Formula  System  Method  Remark  Log10 of the uptake rate on H-terminated SiGe over that on SiO2 (400 °C)  Log10 of the uptake rate on H-terminated SiGe over that on SiO2 (500 °C)  Log10 of the uptake rate on H-terminated SiGe over that on SiO2 (600 °C)
Si0.5Ge0.5(100)-(2×1), with one H on each dimer atom versus amorphous SiO2 with 4.1 OH per nm²  initial uptake of GeH4 with no inhibitor, 10 Pa precursor partial pressure  transition-state theory on rev-vdW-DF2//r²SCAN+rVV10 (no better than guessing on published processes)  this method missed its lab check on sticking probabilities; first steps on ideal surfaces, not a film's selectivity; one patch of a glass that a learned potential made; the reference surface relaxed to a lower form; the slab has a lower form; this approach missed its lab check on selectivity  -1.2  -0.9  -0.6